Simulation summary

Formula; System; Method; Spontaneous polarization (half the charge switched along c) [μC/cm²]
wurtzite-type ZnO containing Ga at 12.5% of cation sites and charge-balancing cation vacancies at 6.25% of cation sites; 0 GPa, one Zn39Ga6O48 quasirandom supercell, spatially uniform +P to −P switching through P6_3/mmc; r2SCAN meta-GGA; 80.1